At the DFT-PBEsol level, a thin film exposing the (110) face of CrMnAl₂ (t ≈ 10 Å, outermost Al atoms replaced with Cd) shows a work function of 4.49 eV.
According to HISS, the Co₂AgSn₄ (101̄1) surface (space group R3̄m) (10.7-Å-thick slab) has a work function of 4.54 eV.
According to hybrid DFT (HSE06), the (10-10) surface of Ta2AgAl3 (space group P63/mmc) (4.5 Å film) has a work function of 4.41 eV.
At the DFT (r2SCAN) level, the (010) surface of Pt5In2 (space group Cccm) (12.2 Å film) shows a work function of 4.82 eV.
According to HISS, the (110) surface of Ag4Al (space group I4/m) (13.5 Å film) has a work function of 4.00 eV.
According to HISS, a (010) film of YPt2In (about 9 Å thick (on the ordered crystal's own axes)) has a work function of 4.19 eV.
At the vdW-DF2 level, the Sc₄Au₂AgGa (112̄0) surface (space group R3̄m) (7.1-Å-thick slab) shows a work function of 4.12 eV.
According to DFT (LDA), a thin film exposing the (110) face of MgSc₃In₂ (around 8 Å in thickness) has a work function of 4.15 eV.
At the r2SCAN+rVV10 level, the Ti₇Mn₂ (001) surface (space group C2/m) (17.9-Å-thick slab) shows a work function of 3.75 eV.
At the r2SCAN+D3(BJ) level, a freestanding sheet of NbSn₃S₈ (space group P2/m) (1-layer slab) shows a work function of 5.77 eV.
At the DFT-PBEsol level, the Rh₃GeBi₂ (100) surface (space group Cmc2₁) (17.4-Å-thick slab) shows a work function of 4.31 eV.
At the DFT-PBEsol level, the Zr₃N₂ (112̄0) surface (space group R3m) (4.8-Å-thick slab) shows a work function of 3.28 eV.
According to DFT-PBEsol, the (111) surface of Co6BSn2 (space group Fm-3m) (17.2 Å film) has a work function of 4.87 eV.
According to DFT (r2SCAN), a neutral Mo-on-S antisite (next to 2 Mo and 1 Ti) in a sheet of TiMoReS6 (27-atom cell) (remark: doubtful) has a work function of 5.03 eV.
At the TASK level, a sheet of HfTiTe4 (space group P2/m) (1 layer) shows a work function of 4.65 eV.
According to HSE03, the (001) surface of TiTaMo2 (space group Cmcm) (9.0 Å film) has a work function of 4.68 eV.
At the r2SCAN+rVV10 level, the (110) surface of Ta2Co2AlSb (space group I-42d) (6.1 Å film) shows a work function of 4.38 eV.
According to DFT-PBEsol, the SrAu₂Zn₂ (100) surface (space group P4/nmm) (6.8-Å-thick slab) has a work function of 3.66 eV.
According to DFT-PBEsol, the Fe₃Co₂ (110) surface (space group P4/mmm) (4.0-Å-thick slab) has a work function of 4.87 eV.
At the DFT (r2SCAN) level, the Ti₅V₇ (101̄0) surface (space group P3̄m1) (4.3-Å-thick slab) shows a work function of 4.01 eV.
According to DFT-PBEsol, a thin film exposing the (111) face of Ti₆In₂N (~10 Å thick, indexed on the ordered crystal's axes) has a work function of 4.56 eV.
According to DFT (r2SCAN), the VMoN₂ (112̄0) surface (space group P6̄m2) (4.2-Å-thick slab) has a work function of 4.00 eV.
At the DFT (r2SCAN) level, the (10-10) surface of Sc4Au3Ge (space group R-3m) (4.1 Å film) shows a work function of 3.39 eV.
According to DFT (r2SCAN), the (010) surface of Sc3Mn2PdGe3 (space group Amm2) (16.9 Å film) (remark: not the ground state; doubtful) has a work function of 3.37 eV.
According to DFT (r2SCAN), the (11-20) surface of CaLaPd4Ga2 (space group P-6m2) (6.5 Å film) has a work function of 3.52 eV.
At the DFT (r2SCAN) level, the GaO (001) surface (space group P4₁2₁2) (11.2-Å-thick slab) shows a work function of 5.39 eV.
According to hybrid DFT (HSE06), the Sr₂CuFeO₃S (100) surface (space group P4/nmm) (3.8-Å-thick slab) has a work function of 3.02 eV.
At the DFT (r2SCAN) level, the IrRhZnAl (110) surface (space group F4̄3m) (4.2-Å-thick slab) shows a work function of 4.88 eV.
At the DFT (r2SCAN) level, the TaPd₃ (100) surface (space group Pmmn) (11.3-Å-thick slab) shows a work function of 4.80 eV.
According to DFT (r2SCAN), the (100) surface of Pd7Ni5 (space group C2/m) (10.9 Å film) has a work function of 4.84 eV.
At the vdW-DF-C09 level, the Pd₄AuIn (100) surface (space group C2/m) (8.4-Å-thick slab) (remark: doubtful) shows a work function of 4.73 eV.
At the hybrid DFT (HSE06) level, the (100) surface of In5As3Sb2 (space group C2/m) (9.3 Å film) shows a work function of 4.58 eV.